HSEsol+SOC run on rhombohedral barium hexafluorosilicate (112̄0) surface (R3̄m, rhombohedral), 10.8 Å slab finished: ionisation energy = 10.3 eV
DFT-PBEsol run on cubic Fe₄MnW (F4̄3m, cubic), Bi on the W site, 1/4 substitution finished: average DOS within approximately ±0.4 eV of the Fermi level = 1.073 states/eV per atom, electron spin polarization in an energy window around EF = -15.83 %, net μ_spin per cell = 38.66 μ_B, maximum site-projected spin moment = 3.050 μ_B
DFT-HSE06 run on cubic Al₄Ag₅Ni₃Ti₄ (P4̄3m, cubic) finished: ΔHf = -0.2 eV per atom
DFT-HSE06 run on rhombohedral Cr₂Ti₂C₃N (R3̄m, rhombohedral) finished: average DOS within approximately ±0.2 eV of the Fermi level = 0.295 states/eV per atom
DFT-r2SCAN run on rhombohedral ordered Mg₀.₄Zn₀.₆S₀.₂Te₀.₈ (112̄0) surface (R3m, rhombohedral), 4.3 Å slab finished: mean nearest-neighbor separation = 2.509 Å, z_max − z_min of the slab's atomic positions = 2.974 Å, minimum distance between any two atoms = 2.360 Å
DFT-HSE06 run on orthorhombic CoZr₃Ge₂ (001) surface (Pnma, orthorhombic), 10.4 Å slab finished: work function φ = 4.1 eV
DSH run on rhombohedral Bi₂ScNaO₆ (R3, rhombohedral) (remark: doubtful) finished: calculated max. energy gap near EF = 2.294 eV
DFT-r2SCAN run on V5Au (Cmmm) finished: lattice parameter a = 4.413 Å, b = 12.26 Å, length of lattice vector c = 3.067 Å
DFT-r2SCAN run on tetragonal NbTi (I4/mmm, tetragonal), neutral Ti on the Nb site (site 2 of 2), calculated in a cell of 32 atoms finished: average outward relaxation of the first-neighbor shell around the defect = 0.066 Å, largest displacement magnitude among host-lattice atoms = 0.137 Å
r2SCAN+D3(BJ) run on ZrSnS2Se2 (Cm), sheet, 1 layer finished: mean nearest-neighbor separation = 2.599 Å, thickness between the outermost atoms = 3.208 Å, lattice parameter a = 3.729 Å, b = 6.537 Å
mBEEF run on orthorhombic Ba₂F₅ (Ibam, orthorhombic), Cl on the F site (site 2 of 3), Cl doping level: 5% finished: average DOS within approximately ±0.4 eV of the Fermi level = 0.612 states/eV per atom
r2SCAN+rVV10+SOC run on cubic MgBa₂SbO₆ (Fm3̄m, cubic), Si on the Sb site, 1/4 substitution (remark: doubtful: the average over energy may be far from the value at the Fermi level itself, and can even change the other way) finished: average DOS within approximately ±0.4 eV of the Fermi level = 0.607 states/eV per atom
DFT-PBEsol run on tetragonal Pt₃Fe (P4/mmm, tetragonal), Cr on the Fe site, 1/8 substitution finished: lattice parameter a = 3.867 Å, length of lattice vector c = 3.833 Å, average nearest-neighbor distance at the 12-coordinate dopant site = 2.725 Å, per-atom volume change ΔV/V0 = 0.023 %
SevenNet-l3i5 (machine-learned potential) run on rhombohedral AlZn₂Ba (R3̄m, rhombohedral) finished: VRH shear modulus G = 13.39 GPa, E_VRH = 35.62 GPa, stiffness matrix element C11 = 62.38 GPa, stiffness matrix element C12 = 27.70 GPa, stiffness matrix element C13 = 19.63 GPa, stiffness matrix element C33 = 56.97 GPa
PET-OMAD-S (machine-learned potential) run on Y3Pt2Cd4 (C2/m) finished: atomic volume = 22 Å^3/atom
vdW-DF2 run on In5Al3PSb7 (Pm), neutral Sb vacancy (site 2 of 7), 32-atom cell, from the pure elements (remark: doubtful: it includes the strain energy of another functional's geometry) finished: E_form = 1.2 eV